{"compound": "ZrHf₃O₈", "space_group": "No. 2", "system": "Al atom occupying a Zr lattice site (AlZr)", "method": "r²SCAN with HSE06 band edges", "unpaired-electron count n_unp at a net charge of +1": 0.00, "unpaired-electron count n_unp at a net charge of 0": 1, "unpaired-electron count n_unp at a net charge of -1": 0.00}
{"compound": "MgAl2O4 spinel", "space_group": "Fd-3m", "system": "Sc on Mg's site", "method": "r²SCAN with HSE06 band edges", "remark": "further charges may be stable", "unpaired-electron count n_unp at a net charge of +1": 0.00, "unpaired-electron count n_unp at a net charge of 0": 1}